monoclinic AgVBr4 in C2/c
functional: r2SCAN+U+rVV10
electron effective mass along a direction 8° from [100]: 3.1 m_0
effective electron mass in the b direction: 8.1 m_0
m_e* (8° from c*): 9.6 m_0

monoclinic C3H3O3N3 in C2/c
functional: r2SCAN+rVV10
m_e* at 10° from c: 2.1 m_0
effective electron mass in the b direction: 4.0 m_0
electron effective mass at 10° from the normal to the bc plane: 11 m_0